First-principles data

At the r2SCAN meta-GGA level, the 12 In atoms in amorphous 1:1:4 indium-gallium-zinc oxide (pristine structure from quench run 5) (remark: not checked against measurements; a learned potential made the glass) shows an initial-state In 1s XPS shift (std. dev. over atoms) of 0.28 eV, a lowest initial-state In 1s BE shift relative to the site average of -0.65 eV and a ΔBE_max(In 1s) (initial-state approximation, referenced to the site average) of 0.53 eV. According to r2SCAN meta-GGA, the 12 In atoms in amorphous 1:4:1 indium-gallium-zinc oxide (pristine structure from quench run 8) (remark: not checked against measurements; a learned potential made the glass) has an initial-state In 1s XPS shift (std. dev. over atoms) of 0.31 eV, a lowest initial-state In 1s BE shift relative to the site average of -0.48 eV and a ΔBE_max(In 1s) (initial-state approximation, referenced to the site average) of 0.67 eV.